DFT results

When the Cd2Sn3O8(110) surface (space group C2/m) (10.9 Å thick) is calculated with r²SCAN, the average nearest-neighbor distance ⟨dNN⟩ is 2.058 Å, the extent of the slab's atomic coordinates along the surface normal is 9.821 Å and the closest atom–atom distance is 1.919 Å.
We ran GGA-PBE on a slab model of the (010) surface of strontium chloride (SrCl2) (approximately 13 Å thick) and found that its CBM depth below vacuum is 2.71 eV.
When a manganese-on-scandium substitution (site 1 of 3) in Sc5AlN6 (space group C2/m) (1 out of 15) is calculated with vdW-DF (remark: doubtful: it includes the strain energy of another functional's geometry), the substitutional energy is 3.84 eV.
When the Sc2InN3(010) surface (space group Immm) (9.1 Å thick) is calculated with GGA-PBE, the VBM depth below vacuum is 3.86 eV.
We ran GGA-PBEsol on the (110) surface of Ta2VC3 (space group I4/mmm) (8.7 Å film) and found that its E_surf is 1.68 J m-2.
When a neutral selenium antisite on the titanium site in TiSnSe4 (space group P3m1) (24 atoms per supercell, pure elements as reference) is calculated with PBE+D3(BJ), the E_f is 3.63 eV.
We ran PET-OMAD-S (machine-learned potential) on ZrTiN2 (space group R-3m) and found that its ΔHf is -1.92 eV per atom.
When the YScN2(110) surface (space group P4/mmm) (7.0 Å thick) is calculated with GGA-PBEsol, the CBM depth below vacuum is 3.13 eV.
Experiment gives Ag0.5Au0.5 (alloy, Fm-3m) a formation enthalpy of -0.95 kcal/mol (solid solution). When L1₀-ordered AuAg is calculated with MACE-MPA-0 (machine-learned potential), the ΔHf is -0.06 eV per atom.
When the (110) surface of zinc-blende InSb (space group F-43m) (11.7 Å film) is calculated with PET-OMAD-S (machine-learned potential), the E_surf is 0.42 J m-2.
When the HfZrCO(11-20) surface (space group R3m) (4.9 Å thick) is calculated with r²SCAN (remark: doubtful: it includes the strain energy of another functional's geometry), the E_surf is 2.80 J m-2.
When ScZnInO4 (space group R3m) is calculated with GGA-PBEsol, the electron effective mass m* is 0.26 m0.
We ran GGA-PBE on a neutral vacancy on the antimony sublattice in GST124 (GeSb2Te4) (space group R-3m) (28 atoms per supercell, pure elements as reference) and found that its E_f is 0.54 eV.
We ran PBE+D3(BJ) on a neutral vacancy on the indium sublattice (next to 1 In and 3 Se) in In2SeS (space group R3m) (28 atoms per supercell, pure elements as reference) and found that its E_f is 2.55 eV.
When the HfZrC2(10-10) surface (space group R-3m) (4.7 Å thick) is calculated with GGA-PBE, the E_vac − EF is 3.86 eV.
We ran GGA-PBEsol on a neutral vacancy on the silicon sublattice (site 1 of 2) in HfZrSi2O8 (space group I-4m2) (cell size N_atoms = 36) and found that its average outward movement of the atoms coordinating the defect site is 0.046 Å and its max. displacement of host atoms is 0.080 Å.